First-principles data

With B2GP-PLYP-D3(BJ)//ωB97X-D3(BJ), we obtain for the gas-phase ion-pair formation e⁻ + HfCl3(O2CH) → HfCl3⁺ + O2CH⁻ + e⁻ (remark: not checked against measurements) a thermochemical threshold at 0 K of 9.98 eV.
Calculations on the gas-phase dissociative ionization e⁻ + Mo(PMe3) → Mo + PMe3⁺ + 2 e⁻ with CCSD(T)//ωB97X-D3(BJ) (remark: not checked against measurements; a ground state's spin is unsure) yield a thermochemical threshold at 0 K of 8.28 eV.
Calculations on the gas-phase dissociative electron attachment e⁻ + PdOF → PdF + O⁻ with r2SCAN-D4//ωB97X-D3(BJ) (remark: not checked against measurements) yield a thermochemical threshold at 0 K of 2.06 eV.
With PBE0-D3(BJ)//ωB97X-D3(BJ), we obtain for gas-phase dissociative attachment (e + MoH(CO)4 → CO + MoH(CO)3⁻) (remark: not checked against measurements) a thermochemical threshold at 0 K of -1.29 eV.
With ωB97M-V//ωB97X-D3(BJ), we obtain for non-resonant production of the Mg⁺/S⁻ ion pair by electron impact on gaseous MgS (remark: not checked against measurements) a thermochemical threshold at 0 K of 7.53 eV.
Calculations on the process SiF3(O2CH)(g) + e⁻ → SiF3(g) + O2CH⁺(g, rearranged) + 2e⁻ with B2GP-PLYP-D3(BJ)//ωB97X-D3(BJ) (remark: not checked against measurements) yield a thermochemical threshold at 0 K of 12.89 eV.
Calculations on dissociative ionization of gaseous SiH2(NH2) by electron impact to give SiH2 + NH2⁺ + 2 e⁻ with B2GP-PLYP-D3(BJ)//ωB97X-D3(BJ) (remark: not checked against measurements) yield a thermochemical threshold at 0 K of 14.57 eV.
With ωB97M-V//ωB97X-D3(BJ), we obtain for the Fe(CO)2(PH3)⁺ + CO + 2e⁻ channel in electron ionization of gas-phase Fe(CO)3(PH3) (remark: not checked against measurements; far from the other functionals; a ground state's spin is unsure) a thermochemical threshold at 0 K of 7.31 eV.
With PBE0-D3(BJ)//ωB97X-D3(BJ), we obtain for the gas-phase dissociative electron attachment e⁻ + RhCp(C2H4)(CO) → RhCp(C2H4)⁻ + CO (remark: not checked against measurements) a thermochemical threshold at 0 K of 1.23 eV.
With PBE0-D3(BJ)//ωB97X-D3(BJ), we obtain for the gas-phase dissociative ionization e⁻ + CoCl2(OH) → CoCl2 + OH⁺ + 2 e⁻ (remark: not checked against measurements) a thermochemical threshold at 0 K of 14.91 eV.
With PBE0-D3(BJ)//ωB97X-D3(BJ), we obtain for the gas-phase dissociative electron attachment e⁻ + Te(OEt)2 → Te(OEt) + OEt⁻ (remark: not checked against measurements) a thermochemical threshold at 0 K of 0.74 eV.
With ωB97M-V//ωB97X-D3(BJ), we obtain for the gas-phase dissociative electron attachment e⁻ + PbMe2 → PbMe + CH3⁻ (remark: not checked against measurements) a thermochemical threshold at 0 K of 1.83 eV.
Calculations on the gas-phase dissociative ionization e⁻ + ZnMe(NC4H8) → ZnMe + NC4H8⁺ (rearranged) + 2 e⁻ (ligand: pyrrolidino) with B2GP-PLYP-D3(BJ)//ωB97X-D3(BJ) (remark: not checked against measurements) yield a thermochemical threshold at 0 K of 8.14 eV.
With ωB97M-V//ωB97X-D3(BJ), we obtain for the gas-phase ion-pair formation e⁻ + GaF2Cl → GaF2⁺ + Cl⁻ + e⁻ (remark: not checked against measurements) a thermochemical threshold at 0 K of 9.77 eV.
With CCSD(T)//ωB97X-D3(BJ), we obtain for the gas-phase DEA reaction SnF(NH2)3 + e⁻ → Sn(NH2)3 + F⁻ (remark: not checked against measurements) a thermochemical threshold at 0 K of 1.77 eV.
Calculations on Cl⁻ formation from gaseous MoH2Cl2 by electron-induced ion-pair dissociation, leaving a rearranged MoH2Cl⁺ fragment with CCSD(T)//ωB97X-D3(BJ) (remark: not checked against measurements) yield a thermochemical threshold at 0 K of 8.50 eV.
Calculations on gas-phase negative ion formation via e⁻ + C2H6 → C2H5⁻ + H (parent molecule: ethane) with ωB97M-V//ωB97X-D3(BJ) (remark: not checked against measurements) yield a thermochemical threshold at 0 K of 4.51 eV.
With B2GP-PLYP-D3(BJ)//ωB97X-D3(BJ), we obtain for the GeH(AsH3)⁺ + H + 2e⁻ channel in electron ionization of gaseous GeH2(AsH3) (remark: not checked against measurements) a thermochemical threshold at 0 K of 9.54 eV.
Calculations on the gas-phase dissociative ionization e⁻ + InH(OEt) → InH⁺ + OEt + 2 e⁻ with PBE0-D3(BJ)//ωB97X-D3(BJ) (remark: not checked against measurements; a structure keeps a stray imaginary mode) yield a thermochemical threshold at 0 K of 9.65 eV.
Calculations on the gas-phase dissociative ionization e⁻ + TaCl3(NEtMe) → TaCl3 + NEtMe⁺ (rearranged) + 2 e⁻ with B2GP-PLYP-D3(BJ)//ωB97X-D3(BJ) (remark: not checked against measurements; a ground state's spin is unsure) yield a thermochemical threshold at 0 K of 9.17 eV.
With ωB97M-V//ωB97X-D3(BJ), we obtain for the gas-phase dissociative ionization e⁻ + Si(O)MeF → SiOF⁺ + CH3 + 2 e⁻ (remark: not checked against measurements) a thermochemical threshold at 0 K of 13.88 eV.
Calculations on the gas-phase dissociative ionization e⁻ + SiPhF2 → SiPhF + F⁺ + 2 e⁻ with B2GP-PLYP-D3(BJ)//ωB97X-D3(BJ) (remark: not checked against measurements) yield a thermochemical threshold at 0 K of 22.42 eV.
With PBE0-D3(BJ)//ωB97X-D3(BJ), we obtain for the reaction Si(SiH3)(g) + e⁻ → Si(g) + SiH3⁺(g) + 2e⁻ (remark: not checked against measurements) a thermochemical threshold at 0 K of 10.74 eV.
With B2GP-PLYP-D3(BJ)//ωB97X-D3(BJ), we obtain for the gas-phase dissociative electron attachment e⁻ + Re(OMe) → Re + OCH3⁻ (remark: not checked against measurements) a thermochemical threshold at 0 K of 1.38 eV.